Relaxed structures from a DFT study of Co on Si's site at the 90° Shockley partial in Si (Fd-3m)

They can include metastable forms and reference structures, such as a clean host or a free molecule. Learned potentials proposed many of the starting structures, and made any amorphous part.

The defect in the dipole's cell (CoSi575, charge +1), relaxed in r2SCAN:
576
Lattice="18.8602 -18.9094 0.0129 21.0645 18.9094 -0.0214 0 0 15.3992" pbc="T T T"
Si 19.641 -16.148 0.018
Si 21.83 -15.347 0.019
Si 15.066 -13.003 0.015
Si 21.738 -12.99 0.014
Si 17.29 -12.207 0.017
Si 23.923 -12.162 0.012
Si 10.549 -9.864 0.016
Si 17.26 -9.839 0.013
Si 23.898 -9.821 0.009
Si 19.487 -9.054 0.011
Si 19.52 -6.692 0.012
Si 26.125 -6.704 0.001
Si 8.258 -5.883 0.009
Si 15.071 -5.896 0.005
Si 21.749 -5.901 0.008
Si 28.339 -5.942 0.021
Si 28.397 -3.604 0.037
Si 15.169 -3.53 0.004
Si 21.856 -3.542 0.008
Si 3.674 -2.755 0.021
Si 17.444 -2.756 0.005
Si 24.092 -2.751 0
Si 17.741 -0.406 0.013
Si 1.084 0.4 0.029
Si 19.98 0.4 -0.005
Si 20.261 2.75 0.005
Si 34.006 2.697 0.02
Si 7.34 2.791 0.001
Si 13.745 2.894 0.016
Si 29.332 3.431 0.046
Si 22.51 3.545 0.005
Si 36.223 3.537 0.005
Si 15.954 3.603 0.007
Si 29.362 5.83 0.021
Si 16.016 5.939 0.009
Si 22.617 5.903 0.003
Si 31.608 6.643 -0.001
Si 18.225 6.71 0.002
Si 24.861 6.679 0.006
Si 24.892 9.046 0.003
Si 11.643 9.062 -0.01
Si 18.247 9.057 0.004
Si 13.85 9.819 0.025
Si 20.455 9.849 -0.002
Si 27.127 9.829 0.014
Si 20.421 12.205 -0.003
Si 27.101 12.205 0.001
Si 16.002 12.977 0.017
Si 22.629 12.996 -0.004
Si 22.529 15.354 -0.005
Si 18.077 16.152 0.016
Si 34.745 -3.568 0.066
Si 3.349 -0.396 0.081
Si 7.63 0.428 0.072
Si 13.826 12.155 0.058
Si 30.624 -2.887 0.17
Si 13.35 0.611 0.262
Si 31.157 -0.648 0.652
Si 11.136 0.615 1.254
Si 33.385 -0.741 1.645
Si 11.719 -3.425 1.806
Si 10.578 2.866 1.759
Si 16.326 -16.146 1.944
Si 18.528 -15.345 1.944
Si 18.422 -12.988 1.939
Si 25.028 -12.954 1.923
Si 13.896 -12.255 1.938
Si 20.631 -12.197 1.937
Si 13.894 -9.862 1.93
Si 20.598 -9.841 1.933
Si 27.195 -9.81 1.907
Si 16.133 -9.062 1.939
Si 29.418 -9.085 1.927
Si 9.43 -9.041 1.943
Si 22.807 -9.041 1.934
Si 29.412 -6.757 1.934
Si 16.168 -6.685 1.941
Si 22.836 -6.691 1.932
Si 9.434 -6.637 1.93
Si 18.415 -5.907 1.937
Si 25.053 -5.909 1.925
Si 11.686 -5.824 1.869
Si 25.146 -3.557 1.926
Si 4.828 -3.534 1.949
Si 18.521 -3.543 1.94
Co 33.722 -2.927 1.941
Si 27.365 -2.785 1.95
Si 14.057 -2.701 1.908
Si 20.773 -2.75 1.93
Si 21.05 -0.398 1.913
Si 27.638 -0.43 1.877
Si 23.322 0.392 1.862
Si 37.718 0.402 1.917
Si 23.622 2.741 1.917
Si 4.078 2.764 1.934
Si 16.968 2.755 1.937
Si 32.729 3.388 1.93
Si 19.193 3.548 1.933
Si 25.915 3.492 1.914
Si 6.23 3.611 1.905
Si 12.713 3.728 1.921
Si 32.721 5.804 1.921
Si 19.297 5.904 1.929
Si 25.988 5.869 1.92
Si 12.734 6.036 1.931
Si 14.949 6.735 1.935
Si 21.521 6.698 1.927
Si 8.348 6.773 1.862
Si 28.266 9.03 1.937
Si 14.953 9.064 1.947
Si 21.555 9.058 1.926
Si 17.152 9.844 1.927
Si 23.779 9.846 1.925
Si 17.119 12.189 1.924
Si 23.754 12.211 1.924
Si 19.308 12.989 1.922
Si 25.977 13.009 1.926
Si 19.206 15.338 1.916
Si 21.392 16.146 1.92
Si 21.087 18.504 1.926
Si 31.626 -6.007 2.029
Si 7.054 -2.706 1.956
Si 14.531 -0.373 2.009
Si 4.48 0.417 2.001
Si 16.749 0.401 1.961
Si 30.389 2.643 2.027
Si 28.249 6.63 1.959
Si 31.66 -3.665 2.13
Si 6.792 -0.339 2.107
Si 29.846 0.328 2.325
Si 11.234 -0.342 3.462
Si 34.272 0.289 3.666
Si 9.468 3.68 3.695
Si 26.094 -9.067 3.839
Si 12.776 -9.032 3.846
Si 26.098 -6.739 3.848
Si 12.792 -6.631 3.824
Si 28.346 -3.73 3.848
Si 34.733 -3.611 3.818
Si 24.082 -2.758 3.846
Si 10.658 -2.649 3.754
Si 24.306 -0.404 3.818
Si 36.577 -0.418 3.791
Si 1.106 0.407 3.847
Si 26.527 0.371 3.767
Si 33.982 2.675 3.814
Si 13.686 2.782 3.828
Si 22.524 3.541 3.844
Si 36.204 3.519 3.835
Si 22.629 5.905 3.847
Si 9.448 6.005 3.765
Si 24.875 6.684 3.843
Si 18.237 9.04 3.85
Si 24.909 9.06 3.845
Si 20.413 12.194 3.846
Si 27.144 12.252 3.847
Si 16.003 12.947 3.843
Si 22.619 12.986 3.847
Si 22.514 15.342 3.842
Si 18.051 16.142 3.807
Si 19.649 -16.144 3.87
Si 21.835 -15.34 3.87
Si 15.059 -13.019 3.858
Si 21.736 -12.99 3.862
Si 17.285 -12.219 3.861
Si 23.928 -12.192 3.857
Si 10.547 -9.87 3.863
Si 17.261 -9.852 3.859
Si 23.893 -9.849 3.855
Si 19.487 -9.062 3.858
Si 19.522 -6.701 3.856
Si 28.317 -6.035 3.856
Si 15.055 -5.87 3.863
Si 21.747 -5.904 3.855
Si 8.321 -5.804 3.864
Si 15.128 -3.493 3.869
Si 21.853 -3.549 3.851
Si 8.307 -3.389 3.854
Si 3.651 -2.764 3.866
Si 17.423 -2.743 3.866
Si 3.336 -0.404 3.87
Si 17.726 -0.393 3.921
Si 13.431 0.424 3.901
Si 19.998 0.398 3.871
Si 26.987 2.7 3.874
Si 20.273 2.75 3.854
Si 7.294 2.891 3.857
Si 15.902 3.552 3.857
Si 29.356 5.82 3.913
Si 15.993 5.905 3.859
Si 31.607 6.634 3.854
Si 18.207 6.689 3.852
Si 11.64 6.767 3.852
Si 11.634 9.086 3.861
Si 13.853 9.798 3.882
Si 20.445 9.838 3.851
Si 27.149 9.86 3.854
Si 13.837 12.119 3.923
Si 30.484 -2.852 4.046
Si 29.324 3.42 3.975
Si 7.703 0.601 4.123
Si 29.911 -0.609 4.544
Si 9.907 0.606 5.124
Si 27.696 -0.608 5.524
Si 10.445 2.85 5.628
Si 11.708 -3.435 5.739
Si 33.415 -0.427 5.713
Si 37.703 0.398 5.708
Si 8.356 6.746 5.714
Si 21.104 18.513 5.743
Si 16.3 -16.154 5.786
Si 18.508 -15.355 5.791
Si 18.414 -12.997 5.79
Si 25.022 -12.945 5.796
Si 13.94 -12.209 5.782
Si 20.623 -12.207 5.788
Si 20.589 -9.851 5.785
Si 13.915 -9.832 5.769
Si 27.193 -9.83 5.761
Si 22.798 -9.059 5.779
Si 29.398 -9.068 5.796
Si 9.429 -9.048 5.789
Si 16.151 -9.048 5.781
Si 16.182 -6.681 5.777
Si 22.82 -6.713 5.78
Si 29.396 -6.746 5.805
Si 9.432 -6.646 5.786
Si 18.427 -5.905 5.78
Si 25.032 -5.943 5.774
Si 11.68 -5.832 5.763
Si 4.813 -3.551 5.781
Si 25.102 -3.609 5.772
Si 18.536 -3.546 5.779
Si 27.315 -2.892 5.763
Si 33.687 -2.786 5.776
Si 7.024 -2.709 5.771
Si 14.018 -2.696 5.818
Si 20.787 -2.749 5.778
Si 21.07 -0.399 5.788
Si 4.318 0.409 5.822
Si 16.591 0.407 5.845
Si 23.311 0.404 5.767
Si 16.956 2.749 5.784
Si 4.079 2.773 5.783
Si 23.602 2.754 5.779
Si 19.19 3.54 5.776
Si 25.875 3.528 5.779
Si 32.86 3.496 5.777
Si 6.236 3.63 5.8
Si 12.658 3.581 5.754
Si 12.702 5.926 5.763
Si 19.295 5.9 5.776
Si 25.972 5.894 5.778
Si 32.786 5.874 5.769
Si 14.915 6.689 5.786
Si 21.523 6.689 5.773
Si 28.228 6.664 5.808
Si 14.935 9.028 5.804
Si 21.554 9.049 5.773
Si 28.257 9.05 5.786
Si 17.136 9.82 5.769
Si 23.78 9.834 5.772
Si 17.116 12.167 5.774
Si 23.748 12.199 5.768
Si 19.3 12.987 5.766
Si 25.969 12.994 5.77
Si 19.18 15.338 5.752
Si 21.376 16.148 5.753
Si 31.6 -6.009 5.851
Si 31.576 -3.688 5.913
Si 6.526 -0.374 5.883
Si 14.267 -0.335 5.946
Si 30.633 2.684 5.888
Si 31.235 0.379 6.181
Si 9.813 -0.374 7.309
Si 26.777 0.336 7.54
Si 10.405 -2.683 7.597
Si 24.456 -0.409 7.638
Si 34.521 0.371 7.602
Si 9.464 3.674 7.587
Si 9.44 5.996 7.641
Si 19.64 -16.149 7.717
Si 21.828 -15.347 7.719
Si 15.072 -12.995 7.714
Si 21.738 -12.99 7.713
Si 17.294 -12.2 7.716
Si 23.923 -12.161 7.712
Si 10.55 -9.867 7.714
Si 17.264 -9.835 7.712
Si 23.898 -9.82 7.708
Si 12.785 -9.053 7.696
Si 19.49 -9.051 7.71
Si 26.106 -9.039 7.686
Si 12.815 -6.667 7.674
Si 19.522 -6.69 7.71
Si 26.127 -6.7 7.7
Si 8.257 -5.884 7.71
Si 15.071 -5.896 7.704
Si 21.751 -5.9 7.707
Si 28.339 -5.933 7.723
Si 28.385 -3.587 7.731
Si 34.81 -3.637 7.682
Si 8.18 -3.511 7.7
Si 15.17 -3.53 7.704
Si 21.861 -3.541 7.705
Si 3.665 -2.757 7.715
Si 17.446 -2.755 7.704
Si 24.099 -2.752 7.697
Si 17.743 -0.406 7.712
Si 36.727 -0.409 7.664
Si 1.083 0.398 7.73
Si 19.982 0.4 7.693
Si 27.025 2.696 7.666
Si 34.017 2.705 7.711
Si 7.339 2.79 7.701
Si 20.261 2.751 7.706
Si 13.745 2.893 7.716
Si 29.331 3.435 7.746
Si 22.511 3.545 7.704
Si 15.954 3.602 7.707
Si 36.226 3.55 7.703
Si 29.362 5.831 7.72
Si 16.016 5.937 7.71
Si 22.617 5.904 7.703
Si 31.611 6.639 7.695
Si 11.645 6.736 7.683
Si 18.223 6.714 7.7
Si 24.861 6.679 7.706
Si 24.891 9.046 7.703
Si 11.641 9.058 7.691
Si 18.244 9.063 7.703
Si 13.847 9.819 7.728
Si 20.452 9.85 7.696
Si 27.126 9.828 7.714
Si 20.417 12.205 7.696
Si 27.1 12.204 7.701
Si 16.013 12.941 7.69
Si 22.625 12.996 7.693
Si 22.516 15.353 7.685
Si 18.098 16.138 7.686
Si 3.347 -0.397 7.781
Si 7.629 0.427 7.771
Si 13.823 12.151 7.763
Si 30.595 -2.85 7.867
Si 13.35 0.611 7.962
Si 31.138 -0.606 8.363
Si 11.136 0.615 8.953
Si 33.34 -0.603 9.362
Si 11.719 -3.425 9.505
Si 10.578 2.865 9.459
Si 16.325 -16.143 9.641
Si 18.526 -15.343 9.643
Si 18.424 -12.987 9.638
Si 25.023 -12.96 9.622
Si 13.898 -12.253 9.637
Si 20.631 -12.196 9.636
Si 13.894 -9.861 9.629
Si 20.598 -9.84 9.633
Si 27.185 -9.822 9.607
Si 16.134 -9.061 9.638
Si 29.403 -9.099 9.626
Si 9.432 -9.044 9.642
Si 22.806 -9.041 9.634
Si 29.398 -6.779 9.633
Si 16.169 -6.685 9.64
Si 22.835 -6.691 9.632
Si 9.435 -6.638 9.629
Si 18.417 -5.906 9.637
Si 25.051 -5.909 9.625
Si 11.687 -5.825 9.569
Si 25.144 -3.557 9.628
Si 4.818 -3.535 9.648
Si 18.525 -3.542 9.639
Si 33.74 -2.89 9.63
Si 20.778 -2.75 9.629
Si 14.058 -2.701 9.608
Si 21.05 -0.398 9.612
Si 27.614 -0.426 9.584
Si 23.322 0.391 9.563
Si 37.711 0.406 9.614
Si 23.621 2.741 9.617
Si 4.074 2.76 9.633
Si 16.968 2.755 9.637
Si 32.733 3.387 9.627
Si 25.914 3.492 9.614
Si 6.226 3.607 9.605
Si 19.192 3.552 9.633
Si 12.712 3.727 9.621
Si 32.722 5.802 9.619
Si 19.294 5.91 9.63
Si 25.988 5.868 9.62
Si 12.734 6.034 9.63
Si 14.949 6.735 9.635
Si 21.52 6.699 9.627
Si 8.341 6.765 9.562
Si 28.266 9.03 9.637
Si 14.952 9.062 9.647
Si 21.551 9.059 9.626
Si 17.149 9.849 9.63
Si 23.776 9.848 9.625
Si 17.115 12.191 9.63
Si 23.748 12.213 9.623
Si 19.305 12.99 9.622
Si 25.973 13.009 9.626
Si 19.206 15.338 9.614
Si 21.389 16.145 9.615
Si 21.081 18.504 9.626
Si 31.589 -6.014 9.724
Si 27.359 -2.783 9.658
Si 7.046 -2.707 9.656
Si 14.532 -0.373 9.709
Si 4.479 0.413 9.7
Si 16.751 0.4 9.66
Si 30.385 2.649 9.73
Si 28.25 6.63 9.659
Si 31.574 -3.69 9.795
Si 6.79 -0.34 9.806
Si 29.81 0.343 10.022
Si 11.234 -0.343 11.162
Si 34.257 0.341 11.374
Si 9.468 3.681 11.394
Si 26.089 -9.071 11.538
Si 12.777 -9.032 11.546
Si 26.092 -6.744 11.55
Si 12.793 -6.632 11.524
Si 10.656 -2.649 11.452
Si 24.298 -0.404 11.523
Si 36.566 -0.413 11.484
Si 1.103 0.406 11.545
Si 26.515 0.371 11.476
Si 33.987 2.706 11.525
Si 13.686 2.782 11.527
Si 22.524 3.542 11.543
Si 36.211 3.535 11.534
Si 22.628 5.905 11.546
Si 9.449 6.005 11.463
Si 24.875 6.685 11.542
Si 24.908 9.061 11.544
Si 20.407 12.196 11.549
Si 27.143 12.253 11.546
Si 22.614 12.987 11.548
Si 22.501 15.342 11.546
Si 18.102 16.151 11.539
Si 19.647 -16.145 11.569
Si 21.833 -15.342 11.57
Si 15.065 -13.009 11.557
Si 21.734 -12.991 11.562
Si 17.289 -12.212 11.561
Si 23.926 -12.194 11.557
Si 10.548 -9.872 11.563
Si 23.889 -9.851 11.555
Si 17.264 -9.847 11.558
Si 19.489 -9.059 11.558
Si 19.523 -6.699 11.556
Si 28.306 -6.042 11.553
Si 15.055 -5.87 11.563
Si 21.748 -5.904 11.556
Si 8.32 -5.805 11.563
Si 28.332 -3.735 11.563
Si 34.818 -3.612 11.585
Si 15.13 -3.493 11.569
Si 21.855 -3.549 11.553
Si 8.304 -3.39 11.552
Si 3.642 -2.766 11.568
Si 24.084 -2.758 11.55
Si 17.425 -2.743 11.565
Si 3.334 -0.405 11.57
Si 17.727 -0.393 11.621
Si 13.432 0.424 11.601
Si 19.998 0.398 11.57
Si 26.985 2.699 11.575
Si 20.273 2.751 11.553
Si 7.294 2.891 11.556
Si 15.902 3.552 11.557
Si 29.355 5.822 11.614
Si 15.993 5.905 11.559
Si 31.608 6.631 11.554
Si 18.204 6.695 11.556
Si 11.642 6.77 11.551
Si 18.231 9.05 11.557
Si 11.637 9.089 11.558
Si 13.855 9.811 11.578
Si 20.441 9.84 11.553
Si 27.148 9.86 11.554
Si 13.839 12.132 11.61
Si 16.013 12.958 11.565
Si 30.464 -2.871 11.729
Si 29.32 3.424 11.676
Si 7.703 0.601 11.822
Si 29.911 -0.617 12.229
Si 9.907 0.606 12.823
Si 27.699 -0.613 13.222
Si 10.445 2.851 13.327
Si 11.708 -3.435 13.438
Si 33.413 -0.42 13.41
Si 37.7 0.402 13.399
Si 8.357 6.747 13.413
Si 21.103 18.513 13.444
Si 16.301 -16.151 13.484
Si 18.509 -15.354 13.492
Si 18.414 -12.996 13.489
Si 25.022 -12.945 13.495
Si 13.94 -12.209 13.483
Si 20.623 -12.206 13.488
Si 20.588 -9.851 13.486
Si 13.915 -9.832 13.47
Si 27.193 -9.83 13.458
Si 22.797 -9.059 13.48
Si 29.399 -9.069 13.492
Si 9.429 -9.048 13.488
Si 16.151 -9.049 13.481
Si 16.181 -6.681 13.478
Si 22.818 -6.713 13.482
Si 29.396 -6.747 13.499
Si 9.432 -6.646 13.485
Si 31.601 -6.009 13.542
Si 18.427 -5.905 13.48
Si 25.03 -5.943 13.475
Si 11.68 -5.832 13.462
Si 4.812 -3.551 13.48
Si 25.099 -3.608 13.482
Si 18.535 -3.546 13.479
Si 27.313 -2.896 13.472
Si 33.692 -2.776 13.493
Si 7.023 -2.709 13.47
Si 14.018 -2.696 13.517
Si 20.786 -2.749 13.478
Si 21.068 -0.399 13.49
Si 4.318 0.409 13.521
Si 16.591 0.406 13.545
Si 23.308 0.405 13.472
Si 16.956 2.749 13.484
Si 4.079 2.773 13.482
Si 23.601 2.754 13.479
Si 19.19 3.54 13.475
Si 25.874 3.529 13.479
Si 32.855 3.501 13.484
Si 6.236 3.63 13.5
Si 12.659 3.583 13.454
Si 12.703 5.928 13.462
Si 19.295 5.899 13.475
Si 25.972 5.895 13.478
Si 32.784 5.877 13.476
Si 14.916 6.693 13.485
Si 21.523 6.689 13.472
Si 28.228 6.664 13.509
Si 14.936 9.033 13.499
Si 21.554 9.05 13.472
Si 28.257 9.05 13.486
Si 17.135 9.831 13.487
Si 23.779 9.835 13.471
Si 17.109 12.182 13.485
Si 23.748 12.2 13.468
Si 19.299 12.991 13.476
Si 25.969 12.994 13.47
Si 19.187 15.344 13.475
Si 21.382 16.151 13.479
Si 31.582 -3.688 13.596
Si 6.526 -0.374 13.583
Si 14.268 -0.335 13.646
Si 30.629 2.68 13.585
Si 31.231 0.373 13.874
Si 9.814 -0.373 15.009
Si 26.784 0.333 15.238
Si 10.407 -2.682 15.295
Si 24.459 -0.409 15.34
Si 34.523 0.357 15.305
Si 9.465 3.675 15.287
Si 9.442 5.999 15.34
Si 12.785 -9.053 15.397
Si 26.106 -9.042 15.385
Si 12.814 -6.667 15.374
Si 8.182 -3.51 15.397
Si 36.736 -0.401 15.362
Si 27.025 2.695 15.365
Si 11.646 6.739 15.383
